Calculated properties

1. single S-for-Mo substitution in a freestanding 2H-MoS<sub>2</sub> monolayer strained in plane to ε<sub>xx</sub> = ε<sub>yy</sub> = +4%: HSE (remark: such values missed their lab check) E(+/0) - E<sub>VBM</sub> -0.08 eV, E<sub>CBM</sub> - E(+/0) 1.36 eV, vacuum-aligned ε(+1/0) -6.23 eV, E(0/−) - E<sub>VBM</sub> 1.19 eV, E<sub>CBM</sub> - E(0/−) 0.10 eV, vacuum-aligned ε(0/-1) -4.97 eV
2. Al<sub>7</sub>ScN<sub>8</sub> (Cm), phosphorus substitutional on aluminum (PAl), an ordered alloy, on the 2a site with 4 N neighbours at a mean 1.91 Å: DD-RSH-CAM (remark: a charge may not be stable) E(0/−) - E<sub>VBM</sub> 4.89 eV, E<sub>CBM</sub> - E(0/−) 1.13 eV, E(−/2−) - E<sub>VBM</sub> 5.00 eV, E<sub>CBM</sub> - E(−/2−) 1.01 eV, E(2−/4−) - E<sub>VBM</sub> 5.71 eV, E<sub>CBM</sub> - E(2−/4−) 0.30 eV
3. an adatom of H on free-standing monolayer 1T-ZrS2: rev-vdW-DF2 (remark: a shallow level, mostly set by the cell's size; depends on the cell's size; such values missed their lab check) E(+/0) - E<sub>VBM</sub> 0.92 eV, E<sub>CBM</sub> - E(+/0) 0.21 eV, vacuum-aligned ε(+1/0) -5.67 eV
4. monoclinic HfO2 (P21/c), Sn on Hf's site next to a vacancy of O, on the O site with 3 Hf neighbours at a mean 2.08 Å, net spin 0 μB at charge 0 and 1 μB at charge -1: HISS (remark: this method missed its lab check) E(0/−) - E<sub>VBM</sub> 5.36 eV, E<sub>CBM</sub> - E(0/−) 1.22 eV
5. 2H-WS2 (P63/mmc), interstitial H: DD-RSH-CAM (remark: a charge may not be stable; not checked against measurements) E(+/0) - E<sub>VBM</sub> 1.02 eV, E<sub>CBM</sub> - E(+/0) 0.60 eV, E(0/−) - E<sub>VBM</sub> 1.18 eV, E<sub>CBM</sub> - E(0/−) 0.44 eV
6. zinc-blende InP (F-43m), Ge on P's site, in its lowest form at each charge: HSE E(0/−) - E<sub>VBM</sub> 0.26 eV, pressure coefficient of ε(0/-1) − E<sub>V</sub> -5 meV/GPa, d(E<sub>C</sub> − E<sub>T</sub>)/dp, 0/-1 level 94 meV/GPa; vs measured: InP (F-43m): defect level above the valence band = 210 meV (for Ge, acceptor, P site)
7. Mo-site Au in free-standing 2H-MoTe<sub>2</sub> single layer: HSE (remark: such values missed their lab check) E(2+/+) - E<sub>VBM</sub> -0.34 eV, E<sub>CBM</sub> - E(2+/+) 1.91 eV, vacuum-aligned ε(+2/+1) -5.56 eV, E(+/0) - E<sub>VBM</sub> 0.23 eV, E<sub>CBM</sub> - E(+/0) 1.34 eV, vacuum-aligned ε(+1/0) -4.98 eV
8. C interstitial within a freestanding 1T-SnS<sub>2</sub> monolayer: r2SCAN+rVV10+SOC (remark: the same atoms are lower as another defect; such values missed their lab check) E(−/2−) - E<sub>VBM</sub> 2.62 eV, E<sub>CBM</sub> - E(−/2−) -0.66 eV, vacuum-aligned ε(-1/-2) -4.49 eV
9. rutile TiO2 (P42/mnm), interstitial Ag: DD-RSH-CAM (remark: a lower state may be missing; less sure for a partly filled d or f shell; the guest may have taken a host atom's site; this method missed its lab check) E(3+/2+) - E<sub>VBM</sub> 1.38 eV, E<sub>CBM</sub> - E(3+/2+) 2.70 eV, E(2+/+) - E<sub>VBM</sub> 1.69 eV, E<sub>CBM</sub> - E(2+/+) 2.38 eV
10. rhombohedral germanium monotelluride, silver interstitial (Ag<sub>i</sub>): r2SCAN+rVV10 with HSE06 band edges (remark: a lower state may be missing; spin-orbit coupling matters here, and is left out; less sure for a partly filled d or f shell; this method missed its lab check) E(+/−) - E<sub>VBM</sub> 0.52 eV, E<sub>CBM</sub> - E(+/−) 0.20 eV
11. zinc-blende SiGe, germanium vacancy defect (VGe), an ordered alloy, net spin 1 μB at charge -1 and 2 μB at charge -2: r²SCAN (remark: the same atoms are lower as another defect; the spin is unsure; this method missed its lab check) E(−/2−) - E<sub>VBM</sub> 0.61 eV, E<sub>CBM</sub> - E(−/2−) 0.16 eV
12. β-silicon nitride, tantalum interstitial (Ta<sub>i</sub>): G₀W₀@r2SCAN + r2SCAN relaxation energies (remark: a lower state may be missing; spin-orbit coupling matters here, and is left out; less sure for a partly filled d or f shell; the host's gap may be too narrow; not converged with the cell's size; not checked against measurements) E(0/−) - E<sub>VBM</sub> 5.53 eV
13. Sn replacing one P atom in isolated phosphorene: r2SCAN+rVV10+SOC (remark: the same atoms are lower as another defect; such values missed their lab check) E(+/0) - E<sub>VBM</sub> -0.89 eV, E<sub>CBM</sub> - E(+/0) 1.92 eV, vacuum-aligned ε(+1/0) -6.08 eV
14. diamond cubic Si (Fd-3m), interstitial Ca, net spin 1 μB at charge +1 and 2 μB at charge 0: HISS (remark: the spin is unsure; depends on the cell's size; this method missed its lab check) E(+/0) - E<sub>VBM</sub> 1.38 eV, E<sub>CBM</sub> - E(+/0) 0.04 eV
15. α-germanium monoselenide (Pnma), titanium substitutional on germanium (TiGe): HSE (remark: less sure for a partly filled d or f shell; this method missed its lab check) E(+/0) - E<sub>VBM</sub> 0.56 eV, E<sub>CBM</sub> - E(+/0) 0.80 eV
16. added ruthenium atom in amorphous SiO<sub>2</sub> with OH/Si = 1/6, mean over cells' lowest sites: DD-PBE0 on r2SCAN geometries (remark: not checked against measurements; the glass is a bond-switching model) E(3+/2+) - E<sub>VBM</sub> 1.45 eV, E(0/−) - E<sub>VBM</sub> 7.92 eV
17. excess Mo atom in non-crystalline HfSiO<sub>4</sub>, mean over cells' lowest sites: r2SCAN+rVV10 on r2SCAN geometries (remark: not checked against measurements; a learned potential made the glass) E(4+/3+) - E<sub>VBM</sub> 0.93 eV, E(3+/2+) - E<sub>VBM</sub> 2.13 eV, E(2+/+) - E<sub>VBM</sub> 3.04 eV
18. zirconium dioxide (Pca2<sub>1</sub>), platinum substitutional on zirconium (PtZr): G₀W₀@r2SCAN + r2SCAN relaxation energies (remark: spin-orbit coupling matters here, and is left out; less sure for a partly filled d or f shell; the host's gap may be too narrow; not converged with the cell's size; not checked against measurements) E(+/0) - E<sub>VBM</sub> 1.00 eV, E(2−/4−) - E<sub>VBM</sub> 3.99 eV
19. β-Ga2O3 (C2/m), Br on O's site, on the 4i site with 3 Ga neighbours at a mean 1.91 Å: r2SCAN with HSE06 band edges (remark: the carriers may be the host's own; a charge may not be stable; the host's gap may be too narrow; this method missed its lab check) E(2+/+) - E<sub>VBM</sub> 0.46 eV, E<sub>CBM</sub> - E(2+/+) 3.74 eV
20. Se-site Sn in free-standing 2H-WSe<sub>2</sub> single layer: dielectric-dependent range-separated hybrid r2SCAN (remark: a charge is only barely stable; such values missed their lab check) E(−/2−) - E<sub>VBM</sub> 2.49 eV, E<sub>CBM</sub> - E(−/2−) 0.09 eV, vacuum-aligned ε(-1/-2) -3.28 eV
21. alpha-aluminum oxide (R-3c), ruthenium interstitial (Ru<sub>i</sub>), net spin 1 μB at charge +1 and 2 μB at charge 0: DD-r2SCAN (remark: the spin is unsure) E(+/0) - E<sub>VBM</sub> 7.23 eV, E<sub>CBM</sub> - E(+/0) 2.92 eV
22. cubic diamond (carbon), iron at a substitutional site (FeC), net spin 0 μB at charge 0 and 1 μB at charge -1: r²SCAN (remark: this method missed its lab check) E(0/−) - E<sub>VBM</sub> 3.60 eV, E<sub>CBM</sub> - E(0/−) 0.76 eV
23. aluminum nitride, chromium substitutional on aluminum (CrAl), in its lowest form at each charge: DD-r2SCAN (remark: not checked against measurements) E(0/−) - E<sub>VBM</sub> 4.12 eV, pressure coefficient of ε(0/-1) − E<sub>V</sub> 21 meV/GPa, d(E<sub>C</sub> − E<sub>T</sub>)/dp, 0/-1 level 23 meV/GPa
24. bixbyite In2O3 (Ia-3), Ga on In's site, on the In site with 6 O neighbours at a mean 2.18 Å, net spin 1 μB at charge +1 and 0 μB at charge 0: HISS (remark: the host itself traps this carrier about as well; this method missed its lab check) E(+/0) - E<sub>VBM</sub> 0.73 eV, E<sub>CBM</sub> - E(+/0) 2.82 eV
25. YAl3N4 (Cm), Co on Y's site, an ordered alloy: DD-RSH-CAM (remark: less sure for a partly filled d or f shell; the carriers may be the host's own; a charge may not be stable; this method missed its lab check) E(3+/+) - E<sub>VBM</sub> 0.52 eV, E<sub>CBM</sub> - E(3+/+) 3.75 eV
26. Zr-for-Se substitution in a freestanding 1T-phase ZrSe<sub>2</sub> monolayer: dielectric-dependent range-separated hybrid r2SCAN (remark: the same atoms are lower as another defect; such values missed their lab check) E(2+/+) - E<sub>VBM</sub> 1.02 eV, E<sub>CBM</sub> - E(2+/+) 0.81 eV, vacuum-aligned ε(+2/+1) -5.48 eV
27. zinc(II) oxide, rhodium substitutional on zinc (RhZn), net spin 2 μB at charge +1 and 3 μB at charge 0: HISS (remark: this method missed its lab check) E(+/0) - E<sub>VBM</sub> 1.68 eV, E<sub>CBM</sub> - E(+/0) 1.78 eV
28. aluminum arsenide, bismuth substitutional on arsenic (BiAs): DD-RSH-CAM (remark: not converged with the cell's size; spin-orbit coupling matters here, and is left out) E(+/0) - E<sub>VBM</sub> 0.19 eV, E<sub>CBM</sub> - E(+/0) 2.04 eV
29. α-AlF3 (R-3c), Mg on Al's site: HSE (remark: a lower state may be missing; the host's gap may be too narrow; not checked against measurements) E(0/−) - E<sub>VBM</sub> 1.22 eV, E<sub>CBM</sub> - E(0/−) 9.31 eV
30. HfZrO4 (P-1), interstitial Cu, an ordered alloy: r2SCAN with HSE06 band edges (remark: a lower state may be missing; less sure for a partly filled d or f shell; the host's gap may be too narrow) E(3+/2+) - E<sub>VBM</sub> 1.01 eV, E<sub>CBM</sub> - E(3+/2+) 4.37 eV, E(2+/+) - E<sub>VBM</sub> 2.32 eV, E<sub>CBM</sub> - E(2+/+) 3.06 eV, E(+/−) - E<sub>VBM</sub> 4.58 eV, E<sub>CBM</sub> - E(+/−) 0.80 eV
31. 4H-SiC (P63mc), Cd on C's site, on the 2b site with 4 Si neighbours at a mean 1.88 Å: DD-RSH-CAM E(4+/3+) - E<sub>VBM</sub> 0.65 eV, E<sub>CBM</sub> - E(4+/3+) 2.69 eV, E(3+/2+) - E<sub>VBM</sub> 1.19 eV, E<sub>CBM</sub> - E(3+/2+) 2.15 eV, E(2+/+) - E<sub>VBM</sub> 1.59 eV, E<sub>CBM</sub> - E(2+/+) 1.75 eV
32. Se-site Sn in free-standing 2H-MoSe<sub>2</sub> single layer: dielectric-dependent range-separated hybrid r2SCAN (remark: such values missed their lab check) E(+/0) - E<sub>VBM</sub> 0.46 eV, E<sub>CBM</sub> - E(+/0) 1.97 eV, vacuum-aligned ε(+1/0) -5.52 eV, E(0/−) - E<sub>VBM</sub> 1.57 eV, E<sub>CBM</sub> - E(0/−) 0.87 eV, vacuum-aligned ε(0/-1) -4.42 eV